Calculated properties

At the a calculation of effective masses (r²SCAN on HSE06's structure, without spin-orbit coupling) level, LiHfON (Pmmn) shows an absolute VBM offset between spin channels of 0.00 eV and a r2SCAN mean effective mass m* of the heavier carrier type of 0.41 m0.
At the a calculation of effective masses (r²SCAN on HSE06's structure, without spin-orbit coupling) level, TlCuZrSe3 (Cmcm) shows an absolute VBM offset between spin channels of 0.00 eV and a r2SCAN mean effective mass m* of the heavier carrier type of 0.68 m0.
At the a calculation of effective masses (r²SCAN on HSE06's structure, without spin-orbit coupling) level, La3ONSe2 (C2/m) shows an absolute VBM offset between spin channels of 0.00 eV and a r2SCAN mean effective mass m* of the heavier carrier type of 2.92 m0.
At the a calculation of effective masses (r²SCAN on HSE06's structure, without spin-orbit coupling) level, BaSrSnO4 (I4mm) shows an absolute VBM offset between spin channels of 0.00 eV.
According to a calculation of effective masses (r²SCAN on HSE06's structure, without spin-orbit coupling), ordered Cd0.5Zn0.5SiAs2 (P222_1) has an absolute VBM offset between spin channels of 0.00 eV and a r2SCAN mean effective mass m* of the heavier carrier type of 0.34 m0.
At the a calculation of effective masses (r²SCAN on HSE06's structure, without spin-orbit coupling) level, SnGeO3 (R-3) shows an absolute VBM offset between spin channels of 0.00 eV.
At the a calculation of effective masses (r²SCAN on HSE06's structure, without spin-orbit coupling) level, CuGa4As3S2 (I-4m2) shows an absolute VBM offset between spin channels of 0.00 eV and a r2SCAN mean effective mass m* of the heavier carrier type of 0.86 m0.
According to a calculation of effective masses (r²SCAN on HSE06's structure, without spin-orbit coupling), HgAl2S4 (I-4) has an absolute VBM offset between spin channels of 0.00 eV.
At the a calculation of effective masses (r²SCAN on HSE06's structure, without spin-orbit coupling) level, Na4LiAlS4 (I222) shows an absolute VBM offset between spin channels of 0.00 eV.
According to a calculation of effective masses (r²SCAN on HSE06+D3's structure, without spin-orbit coupling), PbSnI4 (C2/m) has an absolute VBM offset between spin channels of 0.00 eV.
According to a calculation of effective masses (r²SCAN on HSE06's structure, without spin-orbit coupling), Na3SbSeS3 (R3m) has an absolute VBM offset between spin channels of 0.00 eV.
At the a calculation of effective masses (r²SCAN on HSE06's structure, without spin-orbit coupling) level, Li5Al3Si2P2 (I-4m2) shows an absolute VBM offset between spin channels of 0.00 eV and a r2SCAN mean effective mass m* of the heavier carrier type of 0.41 m0.
According to a calculation of effective masses (r²SCAN on HSE06's structure, without spin-orbit coupling), chernovite (YAsO4) has an absolute VBM offset between spin channels of 0.00 eV.
According to a calculation of effective masses (r²SCAN on PBE0's structure, without spin-orbit coupling), ordered Mg2.5Cd0.5TeO6 (P1) has an absolute VBM offset between spin channels of 0.00 eV.
According to a calculation of effective masses (r²SCAN on HSE06's structure, without spin-orbit coupling), BaSrSeS (R3m) has an absolute VBM offset between spin channels of 0.00 eV.
At the a calculation of effective masses (r²SCAN on HSE06+D3's structure, without spin-orbit coupling) level, CaSnI4 (Pmm2) shows an absolute VBM offset between spin channels of 0.00 eV.
At the r²SCAN+D4 level, Ge2TeI2 (P-3m1) shows an absolute VBM offset between spin channels of 0.00 eV.
According to a calculation of effective masses (r²SCAN on HSE06's structure, without spin-orbit coupling), Bi2TeO6 (Cmce) has an absolute VBM offset between spin channels of 0.00 eV.
According to a calculation of effective masses (r²SCAN on HSE06's structure, without spin-orbit coupling), CuGaSi2As4 (I-4) has an absolute VBM offset between spin channels of 0.00 eV and a r2SCAN mean effective mass m* of the heavier carrier type of 0.34 m0.
According to a calculation of effective masses (r²SCAN on HSE06's structure, without spin-orbit coupling), Ba2Si (Pnma) has an absolute VBM offset between spin channels of 0.00 eV and a r2SCAN mean effective mass m* of the heavier carrier type of 0.47 m0.
At the a calculation of effective masses (r²SCAN on HSE06's structure, without spin-orbit coupling) level, LuScN2 (P4/mmm) shows an absolute VBM offset between spin channels of 0.00 eV and a r2SCAN mean effective mass m* of the heavier carrier type of 0.42 m0.
At the a calculation of effective masses (r²SCAN on HSE06's structure, without spin-orbit coupling) level, chalcopyrite ZnSiAs2 shows an absolute VBM offset between spin channels of 0.00 eV and a r2SCAN mean effective mass m* of the heavier carrier type of 0.36 m0.
At the a calculation of effective masses (r²SCAN on HSE06's structure, without spin-orbit coupling) level, CsYO2 (P63/mmc) shows an absolute VBM offset between spin channels of 0.00 eV.
At the a calculation of effective masses (r²SCAN on HSE06's structure, without spin-orbit coupling) level, Cu2ZrSeS2 (Pmma) shows an absolute VBM offset between spin channels of 0.00 eV and a r2SCAN mean effective mass m* of the heavier carrier type of 0.47 m0.